First-principles data

With HSEsol, we obtain for In replacing Si (InSi) (6-fold site) in gamma-Si3N4 (Fd-3m) (1 in 12) (remark: doubtful) a net spin magnetisation per cell of 0.247 μB and a highest spin moment of any atom of 0.047 μB.
With DFT-PBEsol, we obtain for In replacing Si (InSi) in Ge3SiO8 (P2/m) (1 in 4) (remark: doubtful) a net spin magnetisation per cell of 0.284 μB and a highest spin moment of any atom of 0.026 μB.